{"compound": "Co3Si4", "space_group": "No. 12", "method": "SevenNet-0 (machine-learned potential)", "formation energy per atom [eV per atom]": -0.47}
{"compound": "IrGaGe2", "space_group": "Cmcm", "method": "MACE-MPA-0 (machine-learned potential)", "formation energy per atom [eV per atom]": -0.24}
{"compound": "SiO2", "space_group": "No. 36", "measured": "SiO2 (phase not stated): formation enthalpy = -217.7 kcal/mol (298 K, crystalline)", "method": "GGA-PBEsol", "formation energy per atom [eV per atom]": -2.85}
{"compound": "Al4NP3", "space_group": "No. 8", "method": "GGA-PBEsol", "formation energy per atom [eV per atom]": -0.63}
{"compound": "RhZnLaGe2", "space_group": "No. 119", "method": "PET-OMat-S (machine-learned potential)", "formation energy per atom [eV per atom]": -0.68}
{"compound": "Al5Cu2Ni2Ru", "space_group": "No. 123", "method": "PET-OMat-S (machine-learned potential)", "formation energy per atom [eV per atom]": -0.51}
{"compound": "GaAlIrZr", "space_group": "No. 36", "method": "SevenNet-l3i5 (machine-learned potential)", "formation energy per atom [eV per atom]": -0.77}
{"compound": "Ag2MgGeO4", "space_group": "No. 82", "method": "r²SCAN", "formation energy per atom [eV per atom]": -1.52}
{"compound": "Pd2Au2AgCu2", "space_group": "C2/m", "method": "optB88-vdW", "remark": "doubtful: it includes the strain energy of another functional's geometry", "formation energy per atom [eV per atom]": -0.08}
{"compound": "Hg4Cd2Mg2Te7Se", "space_group": "No. 107", "method": "r²SCAN", "formation energy per atom [eV per atom]": -0.36}
{"compound": "YAu2Al2", "space_group": "I4/mmm", "method": "GGA-PBEsol", "formation energy per atom [eV per atom]": -0.74}
{"compound": "Zr2TiS3Se3", "space_group": "R3", "method": "r2SCAN+D3(BJ)", "formation energy per atom [eV per atom]": -1.61}
{"compound": "Zr3CrO", "space_group": "Cmcm", "method": "r²SCAN", "formation energy per atom [eV per atom]": -1.05}
{"compound": "Pb2CoZnCu4Se8", "space_group": "No. 38", "method": "MACE-MPA-0 (machine-learned potential)", "formation energy per atom [eV per atom]": -0.26}
{"compound": "Cu7Pt3", "space_group": "No. 12", "method": "optPBE-vdW", "remark": "doubtful: it includes the strain energy of another functional's geometry", "formation energy per atom [eV per atom]": -0.12}
{"compound": "Pd13Ni2", "space_group": "P-1", "method": "HSE06", "remark": "doubtful: it includes the strain energy of another functional's geometry", "formation energy per atom [eV per atom]": -0.15}
{"compound": "hexagonal CrSi2", "measured": "formation enthalpy = -23.1 kcal/mol (298 K)", "method": "LDA", "remark": "doubtful: it includes the strain energy of another functional's geometry", "formation energy per atom [eV per atom]": -0.39}
{"compound": "PbSnNb", "space_group": "No. 9", "method": "SG4", "formation energy per atom [eV per atom]": -0.08}
{"compound": "Mn2SSe2", "space_group": "No. 166", "method": "rVV10", "formation energy per atom [eV per atom]": -0.45}
{"compound": "SrS6", "space_group": "C2/c", "method": "LDA", "formation energy per atom [eV per atom]": -0.75}
{"compound": "Y2STeSe", "space_group": "No. 8", "method": "r2SCAN+rVV10", "remark": "doubtful: it includes the strain energy of another functional's geometry", "formation energy per atom [eV per atom]": -2.02}
{"compound": "InAlPt3Pd3", "space_group": "No. 12", "method": "SCAN+rVV10", "formation energy per atom [eV per atom]": -0.59}
{"compound": "MgHg3SeTe3", "space_group": "Pmm2", "method": "GAM", "formation energy per atom [eV per atom]": -0.18}
{"compound": "HgCdMgS3", "space_group": "No. 44", "method": "HSE06", "formation energy per atom [eV per atom]": -0.87}
{"compound": "In2IrBa", "space_group": "No. 160", "method": "GGA-PBEsol", "formation energy per atom [eV per atom]": -0.28}
{"compound": "Ca3Ga2Ge2", "space_group": "Immm", "method": "PET-OMat-S (machine-learned potential)", "formation energy per atom [eV per atom]": -0.59}
{"compound": "Hg2Sn4Se2STe3", "space_group": "No. 6", "method": "PET-MAD-S 1.6 (machine-learned potential)", "formation energy per atom [eV per atom]": -0.28}
{"compound": "Sn2TiS2Te2Se2", "space_group": "No. 12", "method": "PET-OMat-S (machine-learned potential)", "remark": "doubtful: it includes the strain energy of another functional's geometry", "formation energy per atom [eV per atom]": -0.45}
{"compound": "AgLaSb2", "space_group": "No. 129", "method": "MACE-MPA-0 (machine-learned potential)", "formation energy per atom [eV per atom]": -0.76}
{"compound": "Ti6As2O", "space_group": "C2/m", "method": "mBEEF", "remark": "doubtful: it includes the strain energy of another functional's geometry", "formation energy per atom [eV per atom]": -1.20}
{"compound": "ZrTa5Nb4", "space_group": "P4/mmm", "method": "HSE06", "remark": "doubtful: it includes the strain energy of another functional's geometry", "formation energy per atom [eV per atom]": 0.04}
{"compound": "WNbS4", "space_group": "No. 8", "system": "2D sheet, 1 layer", "method": "rev-vdW-DF2", "formation energy per atom [eV per atom]": -1.01}